Crystal  Space group  Case  Functional  Remark  Substitution energy [eV]
orthorhombic HfZr3N4  No. 47  C_N (site 3 of 3), 1-in-16 replacement  r2SCAN meta-GGA  doubtful: it includes the strain energy of another functional's geometry  1.4
tetragonal NiCo2S4  No. 141  Mg_Co, 1-in-8 replacement  PET-OMat-S (machine-learned potential)  -  -0.1
hexagonal Y5Si3  No. 193  Ge_Si, 1-in-12 replacement  r2SCAN meta-GGA  doubtful: it includes the strain energy of another functional's geometry  -0.4
ScLuAl2O6  P-3m1  F substituting for O (site 1 of 3), 1 in 18  SevenNet-0 (machine-learned potential)  -  0.8